{"compound": "bare Si(100), with buckled dimers (p(2×2)) versus dried amorphous SiO2, with strained, exposed Si and 1.4 free OH per nm²", "system": "initial uptake of AsH3 with no inhibitor, precursor at 10 Pa", "method": "transition-state theory on optB88-vdW//r2SCAN+rVV10 (no better than guessing on published processes)", "remark": "r2SCAN+rVV10 missed its lab check on sticking probabilities; first steps on ideal surfaces, not a film's selectivity; one patch of a glass that a learned potential made; the slab has a lower form; this approach missed its lab check on selectivity", "log10 of the uptake rate on bare Si over that on dried SiO2 (400 °C)": 7.0}